A (100) slab of Mg₂LaZn₂ in I4/mmm (8.6 Å thin film) was studied in r²SCAN, where its average DOS within approximately ±0.2 eV of the Fermi level equals 0.745 states/eV per atom.

Within r²SCAN, NiAu in P4/nmm is found to have an average DOS within approximately ±0.2 eV of the Fermi level of 0.728 states/eV per atom, an average Fermi velocity of 3.779 10⁵ m/s and a largest local spin magnetic moment μ_spin of 0.735 μB.

Within r²SCAN, Mg₂HfZn₃ in P4/mmm is found to have an average DOS within approximately ±0.2 eV of the Fermi level of 0.361 states/eV per atom.

Within SG4, the (10-10) surface of PdNiSn in P-62m (12.2 Å film) is found to have an average DOS within approximately ±0.2 eV of the Fermi level of 0.454 states/eV per atom.

A (100) slab of VRh in Cmmm (17.3 Å thin film) was studied in BEEF-vdW, where its average DOS within approximately ±0.2 eV of the Fermi level equals 1.131 states/eV per atom.

RhNi₂Te₆ in P3̄1m was studied in vdW-DF3-opt1, where its average DOS within approximately ±0.2 eV of the Fermi level equals 0.459 states/eV per atom.

Within PBEsol, LaAg₂Al₂ in P4/nmm is found to have an average DOS within approximately ±0.2 eV of the Fermi level of 0.665 states/eV per atom, a G_VRH of 31.75 GPa, an E_VRH of 84.83 GPa, a single-crystal elastic constant C11 of 130.8 GPa, a single-crystal elastic constant C12 of 50.07 GPa and a single-crystal elastic constant C13 of 76.93 GPa.

A (100) slab of LaRuGe in P4/nmm (4.3 Å thin film) was studied in r²SCAN, where its average DOS within approximately ±0.2 eV of the Fermi level equals 0.970 states/eV per atom.

SnZn₂Sb₂ in I4cm was studied in HISS (remark: doubtful), where its average DOS within approximately ±0.2 eV of the Fermi level equals 0.163 states/eV per atom.

Within optB88-vdW, a (112̄0) slab of TiW₆ in R3̄ (11.8 Å thin film) is found to have an average DOS within approximately ±0.2 eV of the Fermi level of 0.747 states/eV per atom.

Within WC, VPd₃ in P6₃/mmc is found to have an average DOS within approximately ±0.2 eV of the Fermi level of 0.818 states/eV per atom, a DOS spin polarization near EF of 60.73 % and a largest local spin magnetic moment μ_spin of 0.977 μB.

A (110) slab of Zr₂Pt₃Si₄ in Cmce (7.6 Å thin film) was studied in PBEsol, where its average DOS within approximately ±0.2 eV of the Fermi level equals 0.399 states/eV per atom.

A (110) slab of Ta₈Ru in I4/mmm (6.9 Å thin film) was studied in HSE06, where its average DOS within approximately ±0.2 eV of the Fermi level equals 0.808 states/eV per atom.

A (101̄1) slab of La₂Al₂Se in R3̄m (14.9 Å thin film) was studied in r²SCAN, where its average DOS within approximately ±0.2 eV of the Fermi level equals 0.516 states/eV per atom.

Within r²SCAN+D3(BJ), the (11-20) surface of Hf4C2SiGe in P-6m2 (4.9 Å film) is found to have an average DOS within approximately ±0.2 eV of the Fermi level of 0.702 states/eV per atom.

Within r²SCAN+D3(BJ)-ATM, a (110) slab of PdAu₂Sn₄ in C2/m (11.7 Å thin film) is found to have an average DOS within approximately ±0.2 eV of the Fermi level of 0.397 states/eV per atom.